Calculated properties

At the optPBE-vdW level, VRh3 (R-3m) shows a theoretical band gap of 0.00 eV.
According to SevenNet-0 (machine-learned potential), Ti2PdAl8 (P4/mmm) has an elastic constant C44 of 25.38 GPa, a Poisson's ratio (Hill average) of 0.400, a longitudinal speed of sound in a polycrystal of 5.827 km/s, a transverse speed of sound in a polycrystal of 2.384 km/s and an elastic Debye temperature of 317.2 K.